At the DFT-r2SCAN level, Sc2Fe3Os (P63/mmc) shows a maximum on-site magnetic moment of 2.60 μB, a magnetization of 0.78 T, a magnitude of the spin polarisation of the Fermi-level density of states of 4 % and an E(lowest non-FM order) − E(FM) of 27 meV per magnetic atom.

According to DFT-r2SCAN, CoRh2Se4 (Fd-3m, No. 227) has a maximum on-site magnetic moment of 2.11 μB, a magnetization of 0.00 T and an E(lowest non-FM order) − E(FM) of -133 meV per magnetic atom.